Calculated properties

[r2SCAN] N on O's site in amorphous InGaZnO4, charge +1, as N bonded to an O, with O bonded to Ga at 1.92 Å, Zn at 2.08 Å, and N bonded to Ga at 1.88 Å, Zn at 1.89 Å, Zn at 1.99 Å (remark: a learned potential made the glass): R_O-N = 1.555 Å, highest harmonic wavenumber of the defect with the host atoms frozen = 776 cm-1, net charge on that O (Bader partitioning) = -0.91 e, net charge on that N (Bader partitioning) = -0.92 e